DFT results

BaF<sub>2</sub> (barium fluoride) in Fm-3m, fluorite structure, uniaxial tension along [111], all other stress components relaxed
functional: RPBE
true stress in tension at 12.5% strain: 3.25 GPa
true stress in tension at 15% strain: 3.18 GPa
true stress in tension at 17.5% strain: 3.00 GPa

AlN (aluminum nitride) in F-43m, stretched along [100], otherwise unconstrained
functional: DFT (r2SCAN)
remark: past the first instability in r2SCAN
true stress in tension at 52.5% strain: 95.8 GPa

BaTiO3 in P4mm, tetragonal perovskite structure, in tension along [101], other stresses relaxed
functional: DFT (PBEsol)
remark: in r2SCAN the structure is unstable, or nearly so, even before it's strained; past the peak, where the crystal may have given way
true stress in tension at 12.2% strain: 7.18 GPa

CoAl (cobalt aluminide) in Pm-3m, one-dimensional strain normal to (111), laterally clamped
functional: DFT (PBEsol)
true stress in tension at 1.2% strain: 4.49 GPa
true stress in tension at 3% strain: 10.3 GPa
true stress in tension at 6% strain: 18.1 GPa
true stress in tension at 9% strain: 23.7 GPa
true stress in tension at 12% strain: 27.7 GPa
true stress in tension at 15% strain: 30.5 GPa